SiClCH2CHCH2 on Co/Si-terminated CoSi(100) / rev-vdW-DF2 / Si-Cl bond length within the adsorbate: 2.25 Å
rutile GeO2 (space group #136), H in an interstitial position, charge +1 / r2SCAN (remark: such values missed their lab check) / initial-state Ge 2p binding-energy shift from the perfect crystal (one atom 2.5 Å from the defect's centre): 0.37 eV / initial-state O 1s binding-energy shift from the perfect crystal (one atom 2.8 Å from the defect's centre): 0.57 eV / initial-state Ge 2p binding-energy shift from the perfect crystal (mean over 2 atoms 3.0 Å from the defect's centre): 0.29 eV / initial-state O 1s binding-energy shift from the perfect crystal (mean over 2 atoms 3.1 Å from the defect's centre): 0.32 eV / initial-state O 1s binding-energy shift from the perfect crystal (one atom 3.6 Å from the defect's centre): 0.43 eV / initial-state O 1s binding-energy shift from the perfect crystal (one atom 3.9 Å from the defect's centre): 0.54 eV
beta-Si3N4 (space group #176), Fe in an interstitial position, net spin 3 μB at charge -1 and 2 μB at charge -2, in a metastable form at charge -2 / r2SCAN (remark: such barriers missed their lab check, and real ones can be far lower) / classical capture barrier from the configuration-coordinate curves (electron capture at charge -1): 0.01 eV / Marcus capture barrier (electron capture at charge -1): 0.00 eV
(110) facet of ZnF2, ligand transfer F* + BCl3 → Cl* + BFCl2, which hands Cl to a top Zn atom (originally bonded to 5 F), 1.65 nm² cell / RPBE//r²SCAN+rVV10 (remark: r2SCAN+rVV10 missed its lab check on barriers; no saddle was found) / activation barrier (from the adsorbed state): -0.62 eV / overall barrier (largest rise from any state to a later one, desorption included): 0.00 eV